DFT results

1. (100)-oriented Ruddlesden-Popper strontium orthotitanate surface (No. 139), t_film = 7.7 Å: r2SCAN+SOC VBM depth below vacuum 4.11 eV
2. (110)-oriented lithium metasilicate surface (No. 36), t_film = 4.7 Å: PBEsol VBM depth below vacuum 5.66 eV
3. Bi2O2S (Pnnm), (100) surface, 3.8 Å film: PBEsol VBM depth below vacuum 5.02 eV
4. (11-20)-oriented CdAlSbS surface (No. 160), t_film = 8.5 Å: PBEsol+D3(BJ) VBM depth below vacuum 5.27 eV
5. RbO4I (I41/a), (001) surface, 9.7 Å film: HSEsol VBM depth below vacuum 9.04 eV
6. (010)-oriented SrW2O6 surface (No. 12), t_film = 13.2 Å: v2-sregTM VBM depth below vacuum 6.03 eV
7. (001)-oriented wolframite-type iron vanadate surface (No. 13), t_film = 9.5 Å: HSE06 (remark: not the ground state) VBM depth below vacuum 7.82 eV
8. MoTe2 (P63mc), sheet, 3 layers: HSE06 VBM depth below vacuum 5.13 eV; vs experimental value: MoTe2 (P63/mmc): ionisation energy 4.9 eV ((0001) face, photoemission)
9. (001)-oriented Cr4SnS8 surface (No. 216), t_film = 10.0 Å: HSE12s VBM depth below vacuum 6.21 eV
10. (11-20)-oriented Ga3AlN2P2 surface (No. 160), t_film = 5.3 Å: PBEsol VBM depth below vacuum 5.24 eV
11. HfZrSnS6 (No. 146), ultrathin sheet, 2L: rVV10 VBM depth below vacuum 6.76 eV
12. (10-10)-oriented GaAl2N3 surface (No. 157), t_film = 14.1 Å: SCAN VBM depth below vacuum 6.07 eV
13. (001)-oriented Ba2Se3 surface (No. 2), t_film = 6.5 Å: LDA VBM depth below vacuum 4.17 eV
14. 1T-vanadium(II) bromide, ultrathin sheet, 1L: LDA (remark: not the ground state) VBM depth below vacuum 4.62 eV
15. (100)-oriented Ba2AgSbO6 surface (No. 87), t_film = 11.2 Å: PBEsol VBM depth below vacuum 5.57 eV
16. (11-20)-oriented Cd4ZnS4Te surface (No. 160), t_film = 6.2 Å: HISS+SOC VBM depth below vacuum 6.27 eV